Simulation summary

## Mg3ZrTi2Pd6 (Immm)
PET-MAD-S 1.6 (machine-learned potential) results
shear sound speed (polycrystalline): 1.978 km s⁻¹
Debye temperature ΘD from the average sound velocity: 262.4 K

## ordered CaMgSi1.5Ge1.5 (Pm)
PET-OMAD-S (machine-learned potential) results
shear sound speed (polycrystalline): 2.358 km s⁻¹
Debye temperature ΘD from the average sound velocity: 277.9 K

## MgBeSnPbP2As2 (P1)
SG4 results
shear sound speed (polycrystalline): 2.383 km s⁻¹
Debye temperature ΘD from the average sound velocity: 276.1 K

## Ti3ZnCu2Ga6 (C2/m)
PET-OMat-S (machine-learned potential) results
shear sound speed (polycrystalline): 2.949 km s⁻¹
Debye temperature ΘD from the average sound velocity: 396.9 K

## ZnAl2Se3S (Cm)
PET-OMat-S (machine-learned potential) results
shear sound speed (polycrystalline): 2.689 km s⁻¹
Debye temperature ΘD from the average sound velocity: 309.4 K

## Cu2AgC3N3S3 (Cm)
PET-OMAD-S (machine-learned potential) results
shear sound speed (polycrystalline): 1.963 km s⁻¹
Debye temperature ΘD from the average sound velocity: 251.2 K

## Al5Sb3Se3 (Pmm2)
PBEsol results
shear sound speed (polycrystalline): 2.159 km s⁻¹
Debye temperature ΘD from the average sound velocity: 235.7 K

## ordered Zr2Si0.75Ge0.25 (P422)
MACE-MPA-0 (machine-learned potential) results
shear sound speed (polycrystalline): 3.491 km s⁻¹
Debye temperature ΘD from the average sound velocity: 427.7 K